Computed values

crystal	space group	system	functional	remark	result
SrBiAs	C2/c, No. 15	barium at the strontium position, 1 of 10 replaced	r2SCAN meta-GGA	doubtful: the cells may differ in a second way, such as a distortion that only some of them made, so their differences needn't come from the stated change	density of states within about 0.4 eV of the Fermi level 0.321 states/eV per atom
Li5AgCu	Imm2, No. 44	-	HSE12	-	volume 16 Å³ per atom
CoSe2	-	(100) film, ≈9 Å thick, Se → S substitution at the outermost Se sites	HSE06 hybrid DFT	-	computed band gap 0.0 eV
Ca2RuNiGe2	P-4m2	Fe substituting for Ru, 1 in 4	r2SCAN meta-GGA	-	density of states within about 0.4 eV of the Fermi level 0.581 states/eV per atom; spin polarisation near the Fermi level -0.16 %; net spin moment of the cell 2.568 μB; largest spin moment on one atom 2.655 μB
FeAlGe	I4mm, No. 107	neutral aluminum on the germanium site, 27-atom supercell, referenced to the pure elements	r2SCAN meta-GGA	-	formation energy -0.8 eV
(110) Nb5VW4 surface	P4/mmm, No. 123	9.0 Å thick film	HSE06 hybrid DFT	-	work function 4.7 eV
C2HO2	P21/m, No. 11	bromine at the oxygen position (site 4 of 4), 1 of 16 replaced	mTASK	-	net spin moment of the cell 0.997 μB; largest spin moment on one atom 0.340 μB
CdCu2O3	Pmmn, No. 59	-	r2SCAN meta-GGA	-	density of states within about 0.4 eV of the Fermi level 0.288 states/eV per atom
Sn7Si5	Pm, No. 6	neutral tin on the silicon site (site 4 of 5), 24-atom cell, Si-rich growth conditions	optB86b-vdW	doubtful: it includes the strain energy of another functional's geometry	formation energy -0.3 eV
Ta4NbMo3	Pmmm	neutral O interstitial, 32-atom cell	r2SCAN meta-GGA	-	density of states within about 0.4 eV of the Fermi level 0.757 states/eV per atom
La2AgCu	Pmn21	Pt substituting for Ag, 1 in 8	DFT (PBEsol)	-	density of states within about 0.4 eV of the Fermi level 0.936 states/eV per atom
Co5NiB2	C2, No. 5	-	PET-OMat-S (machine-learned potential)	-	highest zone-centre vibration of the computed cell 530.4 cm⁻¹
(100) PrCu2Sn2 surface	P4/nmm, No. 129	4.4 Å thick film	DFT (PBEsol)	-	mean distance to the nearest neighbour 2.659 Å; distance between the film's outermost nuclei 3.051 Å; shortest distance between two atoms 2.581 Å
(010) Sr3Mg2Al4 surface	C2/m, No. 12	7.2 Å thick film	DFT (PBEsol)	-	work function 2.8 eV
Sr4SbAs	P4/mmm, No. 123	calcium at the strontium position, 1 of 16 replaced	r²SCAN+D3(BJ)+SOC	doubtful: it includes the strain energy of another functional's geometry	substitution energy 0.1 eV
Ti3Ta3C4Si2	P-3m1, No. 164	-	HSE06 hybrid DFT	-	density of states within about 0.4 eV of the Fermi level 0.279 states/eV per atom
α-As2Te3	-	yttrium at the tellurium position (site 3 of 3), 1 of 18 replaced	r²SCAN+rVV10	doubtful: it includes the strain energy of another functional's geometry	substitution energy -2.2 eV
(100) ZrCoPt2 surface	I4/mmm, No. 139	7.8 Å thick film	v2-sregTM	-	density of states within about 0.2 eV of the Fermi level 0.781 states/eV per atom; spin polarisation near the Fermi level -30.22 %; largest spin moment on one atom 1.963 μB
(100) Pt5In surface	C2/m, No. 12	9.2 Å thick film	HSEsol	-	computed band gap 0.0 eV
CaPdNiP2	-	(100) film, ≈8 Å thick, Ca → Sr substitution at the outermost Ca sites	PBEsol+DMFT	-	largest lasting moment of a d shell in the paramagnet 0.090 μB; largest instantaneous moment of a d shell 0.975 μB; mass enhancement of the quasiparticles 1.210
(110) Co6Ni3Cu surface	Amm2, No. 38	7.6 Å thick film	HSE06 hybrid DFT	-	computed band gap 0.0 eV
In3N2P	P1, No. 1	germanium at the nitrogen position (site 3 of 4), 1 of 8 replaced	WC	doubtful	net spin moment of the cell 0.152 μB; largest spin moment on one atom 0.063 μB
Co7Ga	Fm-3m, No. 225	lead at the gallium position, 1 of 4 replaced	MS-PBEl	-	density of states within about 0.4 eV of the Fermi level 0.712 states/eV per atom; spin polarisation near the Fermi level -41.22 %; net spin moment of the cell 44.17 μB; largest spin moment on one atom 1.635 μB
(100) CrCuAl surface	P4/nmm, No. 129	8.8 Å thick film	r²SCAN+rVV10	-	density of states within about 0.2 eV of the Fermi level 0.566 states/eV per atom
Ba2Au3SnSb4	C222	Ca substituting for Ba, 1 in 6	r²SCAN+rVV10	-	density of states within about 0.4 eV of the Fermi level 0.306 states/eV per atom
Pt2Si3	P63/mmc, No. 194	bismuth at the silicon position (6-fold site), Bi doping level: 4.17%	HSE06 hybrid DFT	-	density of states within about 0.4 eV of the Fermi level 0.253 states/eV per atom
(100) HfZrCN surface	I-4m2, No. 119	11.5 Å thick film	PET-OMat-S (machine-learned potential)	-	surface energy 1.3 J/m²
Ti2Al	P-62m	(10-10) surface, 17.3 Å film	HSE06 hybrid DFT	-	density of states within about 0.2 eV of the Fermi level 0.368 states/eV per atom
Fe4PdPtB4	P4/m, No. 83	-	DFT (PBEsol)	-	energy of mixing from Fe2PdB2 and Fe2PtB2 in the P4/mbm structure 0.981 meV/atom; Poisson's ratio (Hill average) 0.333; longitudinal speed of sound in a polycrystal 6.201 km/s; transverse speed of sound in a polycrystal 3.101 km/s; elastic Debye temperature 490.4 K
Pt	-	(111) film, ≈9 Å thick, Pt → Co substitution at the outermost Pt sites	WC	-	density of states within about 0.2 eV of the Fermi level 1.381 states/eV per atom; spin polarisation near the Fermi level -71.74 %; largest spin moment on one atom 2.032 μB
Ta2Si	I4/mcm, No. 140	iridium at the silicon position, 1 of 8 replaced	HSE06 hybrid DFT	-	substitution energy 0.2 eV
TiVO4	-	(010) film, ~8 Å thick ({100} of the parent tetragonal lattice), outermost O replaced by Se	DFT (PBEsol)	-	magnetic moment 0.2 μB per atom